DFT results

Within HSE06 on r2SCAN geometries, an O atom (bonded to 4 In; 3.58 Å from the defect) at an O vacancy holding one H (charge +1; as H on metal; the missing O was bonded to 3 In; nearest metals In at 1.9 Å, In at 2.0 Å, In at 2.9 Å, In at 3.6 Å and In at 3.7 Å) in amorphous In₂O₃ (a-In₂O₃) (remark: such values missed their lab check; a learned potential made the glass) is found to have a NQCC C_Q for ¹⁷O of -3.39 MHz. Within HSE06 on r2SCAN geometries, an O atom (bonded to 1 In, 1 Ga and 2 Zn; 3.55 Å from the defect) at interstitial H (charge -1; as a hydroxyl; nearest metals Zn at 2.3 Å, Zn at 2.5 Å, Zn at 2.6 Å, In at 2.9 Å and Zn at 2.9 Å) in a-In–Ga–Zn–O with cation ratio In:Ga:Zn = 1:1:2 (remark: such values missed their lab check; a learned potential made the glass; it may ionize in a larger cell; metals trap two of the electrons, and in HSE06 such forms are almost never as stable as charge +1; includes a lasting rearrangement of the glass; the sign means little, as η is near 1) is found to have a NQCC C_Q for ¹⁷O of 2.27 MHz. An O atom (of a hydroxyl; neighbours Zn at 1.93 Å (which has 4 O), In at 2.25 Å (5 O), In at 2.33 Å (4 O); H at 0.973 Å; 0.97 Å from the defect) at interstitial H (charge -1; as a hydroxyl; nearest metals Zn at 2.4 Å, Ga at 2.6 Å, In at 2.6 Å, In at 2.9 Å and Zn at 3.2 Å) in amorphous InGaZnO4 was studied in LAK on r2SCAN geometries (remark: such values missed their lab check; a learned potential made the glass; it may ionize in a larger cell; metals trap two of the electrons, and in HSE06 such forms are almost never as stable as charge +1; includes a lasting rearrangement of the glass), where its NQCC C_Q for ¹⁷O equals -6.22 MHz and its quadrupolar asymmetry equals 0.48. An O atom (bonded to 1 In and 2 Zn at 1.93 to 2.08 Å) in amorphous indium zinc oxide with an atomic In:Zn ratio of 1:5 (defect-free, melt-quenched sample 1) was studied in r2SCAN with semicore states (remark: such values missed their lab check; a learned potential made the glass; the sign means little, as η is near 1), where its NQCC C_Q for ¹⁷O equals -4.73 MHz. An O atom (bonded to 1 Ga and 3 Zn; 2.99 Å from the defect) at interstitial H (charge -1; as a hydroxyl; nearest metals Zn at 2.4 Å, Ga at 2.5 Å, Zn at 2.5 Å, Zn at 2.5 Å and Ga at 3.0 Å) in amorphous gallium zinc oxide with an atomic Ga:Zn ratio of 1:2 was studied in DFT-r2SCAN (remark: such values missed their lab check; a learned potential made the glass; metals trap two of the electrons, and in HSE06 such forms are almost never as stable as charge +1), where its NQCC C_Q for ¹⁷O equals -3.34 MHz and its quadrupolar asymmetry equals 0.78. Within DFT-r2SCAN, an O atom (bonded to 3 Ga at 1.84 to 1.88 Å) in amorphous Ga₂O₃ (a-Ga₂O₃) (defect-free, melt-quenched sample 1) (remark: such values missed their lab check; a learned potential made the glass) is found to have a NQCC C_Q for ¹⁷O of 6.23 MHz and a quadrupolar asymmetry of 0.48. An O atom (bonded to 3 In and 1 Ga at 1.98 to 2.29 Å) in amorphous indium gallium oxide with an atomic In:Ga ratio of 3:1 (defect-free, melt-quenched sample 3) was studied in DFT-r2SCAN (remark: such values missed their lab check; a learned potential made the glass), where its NQCC C_Q for ¹⁷O equals -1.98 MHz and its quadrupolar asymmetry equals 0.42. Within DFT-r2SCAN, an O atom (bonded to 3 In and 1 Zn at 1.97 to 2.32 Å) in a-In–Ga–Zn–O with cation ratio In:Ga:Zn = 3:1:2 (defect-free, melt-quenched sample 7) (remark: such values missed their lab check; a learned potential made the glass) is found to have a NQCC C_Q for ¹⁷O of -3.87 MHz and a quadrupolar asymmetry of 0.32. An O atom (bonded to 1 In and 2 Ga at 1.85 to 2.08 Å) in a-In–Ga–Zn–O with cation ratio In:Ga:Zn = 1:2:1 (defect-free, melt-quenched sample 3) was studied in LAK on r2SCAN geometries (remark: such values missed their lab check; a learned potential made the glass), where its NQCC C_Q for ¹⁷O equals 4.45 MHz. Within r2SCAN with semicore states, an O atom (bonded to 2 In and 1 Zn at 1.93 to 2.13 Å) in amorphous In-Zn oxide (In:Zn = 1:1) (defect-free, quenched sample 3) (remark: such values missed their lab check; a learned potential made the glass) is found to have a NQCC C_Q for ¹⁷O of 5.26 MHz. Within r2SCAN with semicore states, an O atom (bonded to 1 Ga and 2 Zn at 1.81 to 1.92 Å) in a-In–Ga–Zn–O with cation ratio In:Ga:Zn = 1:3:2 (defect-free, melt-quenched sample 5) (remark: such values missed their lab check; a learned potential made the glass) is found to have a NQCC C_Q for ¹⁷O of 3.78 MHz. Within DFT-r2SCAN, an O atom (bonded to 3 Ga; 3.21 Å from the defect) at interstitial H (charge -1; as a hydroxyl; nearest metals Ga at 2.3 Å, Ga at 2.4 Å, In at 2.6 Å, Ga at 2.8 Å and Ga at 3.0 Å) in amorphous indium gallium oxide with an atomic In:Ga ratio of 1:5 (remark: such values missed their lab check; a learned potential made the glass; metals trap two of the electrons, and in HSE06 such forms are almost never as stable as charge +1) is found to have a NQCC C_Q for ¹⁷O of 4.36 MHz and a quadrupolar asymmetry of 0.55. Within HSE06 on r2SCAN geometries, an O atom (bonded to 2 In and 2 Zn; 2.93 Å from the defect) at interstitial H (charge -1; as H on metal; nearest metals In at 1.8 Å, Ga at 2.6 Å, Zn at 2.7 Å, Zn at 2.7 Å and In at 2.7 Å) in a-In–Ga–Zn–O with cation ratio In:Ga:Zn = 2:1:1 (remark: such values missed their lab check; a learned potential made the glass; usually not the lowest form at this charge; includes a lasting rearrangement of the glass) is found to have a NQCC C_Q for ¹⁷O of 1.13 MHz. An O atom (bonded to 1 In, 1 Ga and 1 Zn; 3.21 Å from the defect) at an O vacancy (charge 0; the missing O was bonded to 2 In, 1 Ga and 1 Zn; nearest metals Ga at 1.8 Å, In at 2.1 Å, In at 2.1 Å, Zn at 2.5 Å and Ga at 3.5 Å) in a-In–Ga–Zn–O with cation ratio In:Ga:Zn = 5:1:3 was studied in HSE06 on r2SCAN geometries (remark: such values missed their lab check; a learned potential made the glass), where its NQCC C_Q for ¹⁷O equals 5.29 MHz. An O atom (bonded to 3 Ga at 1.88 to 1.91 Å) in amorphous Ga-Zn oxide (Ga:Zn = 2:1) (defect-free, quenched sample 2) was studied in DFT-r2SCAN (remark: such values missed their lab check; a learned potential made the glass), where its NQCC C_Q for ¹⁷O equals 6.29 MHz and its quadrupolar asymmetry equals 0.13. Within HSE06 on r2SCAN geometries, an O atom (bonded to 2 In, 1 Ga and 1 Zn at 1.93 to 2.26 Å) in a-In–Ga–Zn–O with cation ratio In:Ga:Zn = 4:1:1 (defect-free, melt-quenched sample 3) (remark: such values missed their lab check; a learned potential made the glass) is found to have a NQCC C_Q for ¹⁷O of 3.23 MHz. An O atom (bonded to 3 Ga; 2.71 Å from the defect) at interstitial H (charge -1; as H on metal; nearest metals Zn at 1.6 Å, Ga at 1.8 Å, Ga at 2.7 Å, Ga at 3.4 Å and Ga at 3.4 Å) in a-In–Ga–Zn–O with cation ratio In:Ga:Zn = 1:4:1 was studied in DFT-r2SCAN (remark: such values missed their lab check; a learned potential made the glass; usually not the lowest form at this charge), where its NQCC C_Q for ¹⁷O equals 6.76 MHz and its quadrupolar asymmetry equals 0.09. Within DFT-r2SCAN, an O atom (bonded to 2 In and 1 Ga; 1.80 Å from the defect) at interstitial H (charge +1; as a hydroxyl; nearest metals Zn at 2.5 Å, Zn at 2.6 Å, Ga at 2.7 Å, In at 2.7 Å and In at 2.9 Å) in a-In–Ga–Zn–O with cation ratio In:Ga:Zn = 2:2:1 (remark: such values missed their lab check; a learned potential made the glass) is found to have a NQCC C_Q for ¹⁷O of -3.92 MHz and a quadrupolar asymmetry of 0.83. An O atom (bonded to 1 In and 2 Ga; 2.68 Å from the defect) at interstitial H (charge -1; as a hydroxyl; nearest metals Zn at 2.3 Å, Ga at 2.3 Å, Zn at 2.6 Å, Zn at 2.7 Å and In at 2.7 Å) in amorphous In-Ga-Zn oxide (In:Ga:Zn = 4:2:3) was studied in HSE06 on r2SCAN geometries (remark: such values missed their lab check; a learned potential made the glass; metals trap two of the electrons, and in HSE06 such forms are almost never as stable as charge +1), where its NQCC C_Q for ¹⁷O equals 5.13 MHz. Within DFT-r2SCAN, an O atom (bonded to 2 In, 1 Ga and 1 Zn; 3.72 Å from the defect) at interstitial H (charge +1; as a hydroxyl; nearest metals In at 2.5 Å, In at 2.7 Å, In at 2.7 Å, In at 2.9 Å and Ga at 2.9 Å) in a-In–Ga–Zn–O with cation ratio In:Ga:Zn = 3:2:1 (remark: such values missed their lab check; a learned potential made the glass) is found to have a NQCC C_Q for ¹⁷O of -1.76 MHz and a quadrupolar asymmetry of 0.72. Within LAK on r2SCAN geometries, an O atom (bonded to 1 Ga and 3 Zn; 3.35 Å from the defect) at an O vacancy holding two H (charge 0; as two H on metals; the missing O was bonded to 2 Ga and 1 Zn; nearest metals Ga at 1.7 Å, Zn at 1.9 Å, Ga at 2.9 Å, Zn at 3.4 Å and Zn at 3.6 Å) in amorphous gallium zinc oxide with an atomic Ga:Zn ratio of 1:5 (remark: such values missed their lab check; a learned potential made the glass; includes a lasting rearrangement of the glass; the sign means little, as η is near 1) is found to have a NQCC C_Q for ¹⁷O of 2.23 MHz. Within LAK on r2SCAN geometries, an O atom (bonded to 1 In and 3 Zn; 3.36 Å from the defect) at an O vacancy holding two H (charge +2; as one H on metal and a hydroxyl; the missing O was bonded to 1 In and 3 Zn; nearest metals Zn at 1.9 Å, Zn at 1.9 Å, In at 2.4 Å, Zn at 2.5 Å and Zn at 3.0 Å) in amorphous indium zinc oxide with an atomic In:Zn ratio of 1:3 (remark: such values missed their lab check; a learned potential made the glass) is found to have a NQCC C_Q for ¹⁷O of -1.28 MHz. An O atom (bonded to 2 In and 1 Ga; 3.17 Å from the defect) at an O vacancy holding one H (charge -1; as H on metal; the missing O was bonded to 2 In and 1 Ga; nearest metals In at 1.4 Å, In at 1.9 Å, Ga at 2.2 Å, In at 3.4 Å and In at 3.4 Å) in amorphous indium gallium oxide with an atomic In:Ga ratio of 2:1 was studied in LAK on r2SCAN geometries (remark: such values missed their lab check; a learned potential made the glass; metals trap two of the electrons, and in HSE06 such forms are almost never as stable as charge +1), where its NQCC C_Q for ¹⁷O equals 4.18 MHz. An O atom (bonded to 2 In and 2 Zn; 2.76 Å from the defect) at interstitial H (charge -1; as a hydroxyl; nearest metals In at 2.5 Å, Zn at 2.7 Å, In at 2.7 Å, In at 2.8 Å and Zn at 3.1 Å) in a-In–Ga–Zn–O with cation ratio In:Ga:Zn = 3:1:1 was studied in HSE06 on r2SCAN geometries (remark: such values missed their lab check; a learned potential made the glass; it may ionize in a larger cell; metals trap two of the electrons, and in HSE06 such forms are almost never as stable as charge +1), where its NQCC C_Q for ¹⁷O equals 1.94 MHz.